Task: estimate the rev-vdW-DF2 result for the band of the Si-Cl stretch of Cl bonded to Si (one mode per cell) at the reacting site after the step SiH3Cl(g) → SiH2Cl* + H* (at the two atoms of one dimer (bare Si and bare Ge)) on clean Si(001)-(2×1) surface (cell area 2.4 nm²) (remark: not checked against measurements; the product may have lower forms).
Answer: infrared intensity (per cell, field normal to the surface) 5.3 km/mol

Task: estimate the r2SCAN+rVV10 result for the band of the Si-O stretch of O bonded to Hf and Si (mixed with the Hf-O stretch of O bonded to Hf and Si; one mode per cell) at the reacting site after the step O-Hf(C5H5)(NMe2)(OH)* + H2O → O-Hf(C5H5)(OH)2* + HNMe2 (earlier: HfCp(NMe2)3 binds at O-H and loses NMe2 as HNMe2, then H2O replaces the grafted group's NMe2 with OH, releasing HNMe2) on Q³ α-cristobalite SiO<sub>2</sub>(101) surface (4.9 SiOH nm⁻²) (cell area 1.6 nm²) (remark: not checked against measurements; the product may have lower forms).
Answer: infrared intensity (per cell, field normal to the surface) 270 km/mol